Simulation summary

Ni2ZnO4 (#227), under biaxial strain of +2.4% in the (111) plane by DFT (PBE) → net moment 0.29 μB/atom
Ga2Pt3Sb2 (#12) by DFT (LDA) (remark: doubtful: it includes the strain energy of another functional's geometry) → energy of formation -0.47 eV/atom